formula & space group & system & theory & remark & result \\
\hline
LaOI (lanthanum oxyiodide) & No. 129 & - & DFT-r2SCAN & - & enthalpy of formation -3.1 eV per atom \\
LaCu$_{3}$O$_{4}$ & No. 223 & - & DFT-r2SCAN & - & cell volume per atom 12 Å3/atom \\
Na$_{2}$BaCd$_{4}$ & No. 139 & - & DFT-r2SCAN & - & density 5.43 g/cm3; energy relative to competing phases -3 meV per atom; E$_{coh}$ per atom 1.44 eV per atom; DOS at the Fermi level 0.42 per eV per atom \\
Cu$_{2}$ZrTe$_{2}$Se & No. 12 & (4 0 $\bar{1}$) surface plane & DFT-r2SCAN & - & surface formation energy 0.2 J m-2 \\
Rb$_{3}$P$_{6}$N$_{11}$ & No. 213 & - & DFT-PBEsol & - & density 3.39 g/cm3; energy relative to competing phases -99 meV per atom \\
Ba$_{3}$V$_{2}$S$_{8}$ & No. 220 & temperature: 300 & DFT-r2SCAN & - & c-axis lattice thermal conductivity at 300 K from the Boltzmann transport equation with r2SCAN 0.37 W m⁻¹ K⁻¹ \\
WMoSe$_{4}$ & No. 187 & (10$\bar{1}$3) surface plane & r²SCAN+rVV10 & may be polar & surface formation energy 1.2 J m-2 \\
InAlF$_{6}$ & No. 149 & temperature: 300, mass of: In, mass: 45.0 & Boltzmann equation in the hybrid HSE06, with In's mass set to 45 & - & HSE06 Boltzmann-transport mean phonon thermal conductivity at 300 K with mass substitution on one element 10.64 W m⁻¹ K⁻¹; lattice thermal conductivity along the most conductive direction at 300 K from the Boltzmann transport equation (HSE06, atomic mass of one element changed) 14.59 W m⁻¹ K⁻¹; lowest directional κ$_{L}$ at 300 K from the HSE06 phonon Boltzmann transport equation with one element's mass modified 8.67 W m⁻¹ K⁻¹; lattice thermal conductivity anisotropy ratio κ$_{max}$/κ$_{min}$ at 300 K (BTE, HSE06, one element's mass changed) 1.68; average isotopically pure lattice thermal conductivity at 300 K (BTE, HSE06, atomic mass of one element changed) 10.64 W m⁻¹ K⁻¹; average fractional linewidth Γ/ω at T = 300 K from the HSE06 phonon BTE with a fictitious mass for one atomic species 1.61 % \\